| crystal | symmetry | functional | remark | energy of mixing from PtGeS2Se and PdGeS2Se in the C2/m structure [meV/atom] |
|---|---|---|---|---|
| Ge2 Pd1 Pt1 S4 Se2 | No. 8 | DFT-LDA | doubtful: it includes the strain energy of another functional's geometry | -0.541 |